Simulation summary

r2SCAN on HSE06 geometries run on monoclinic hafnia (P2_1/c, monoclinic), F-on-O substitution adjacent to a Nb-on-Hf substitution, charge 0, spin 1, on the O site with 3 Hf at a mean 2.08 Å, about C1 symmetry, nucleus: Nb with 6 O at 2.09 to 2.27 Å and 1 F at 2.22 Å, part of the defect and with the most spin (remark: transition-metal guests' couplings missed their lab check; much of the isotropic part may be the PAW potential's error; the PAW potential put a test molecule's isotropic part far off; the orbital term is left out, and may be large; in a test radical the isotropic part was over 25% off the all-electron value) finished: A_iso(⁹³Nb) = -271 MHz